Simulation summary

GeSb2Se4, two-dimensional crystal by HSE06@PBE => calculated bandgap 0.5 eV
GeV2C2Sn (P3m1, trigonal) by PW91 => calculated bandgap 0.0 eV
rhombohedral elemental antimony (R-3m, rhombohedral) by HSE06 => calculated bandgap 0.0 eV; vs expt.: Sb (amorphous): band gap = 0.1 eV
InGe2TaO6 (P4/mmm) by HSE06@PBE => calculated bandgap 2.1 eV